DFT results

When initially bare ZrN(100), after adsorbing 9.5 F per nm² (0.84 nm² cell) is calculated with r2SCAN+rVV10 (remark: a rebuilt layer, which a real surface needn't reach; from a provisional projection; its electronic state is in doubt), the F-Zr ICOHP (avg.), added F attached to 2 Zr is -3.89 eV and the mean ICOBI per F–Zr bond, added F with 2 Zr neighbors is 0.42. We ran r2SCAN+rVV10 on hydroxylated monoclinic ZrO₂(001), with 7.5 bridging OH per nm², after replacing 7.5 OH per nm² by F (A = 1.07 nm² per surface cell) (remark: from a provisional projection) and found that its F-Zr ICOHP (avg.), added F attached to 2 Zr is -3.63 eV and its mean ICOBI per F–Zr bond, added F with 2 Zr neighbors is 0.39.